The Ge(Al)–Hf(Al) complex in AlN (charge 0, atom: Ge with 3 N at 1.97 to 1.98 Å, part of the defect) was studied in HSE06 ΔSCF on r2SCAN geometries (remark: such values missed their lab check), where its Ge 2p BE shift referenced to the germanium-on-aluminum defect with charge +1 equals -1.77 eV. Within transition-state theory on HSE06-D3(BJ)//r2SCAN+rVV10, the reaction O-H* + WF6 → O-WF5* + HF (first ligand exchange) on OH-capped 4H-SiC(0001), one OH per top-layer Si atom (surface cell area 0.98 nm²) (remark: r2SCAN+rVV10 missed its lab check on barriers; a lower path may exist; on the hexagonally stacked one of this polytype's two terraces) is found to have a log₁₀ of the first-order rate constant for reaction from the adsorbed state, in s⁻¹, at 300 °C of 2.7 and a log₁₀ of the first-order rate constant for reaction from the adsorbed state, in s⁻¹, at 400 °C of 3.8.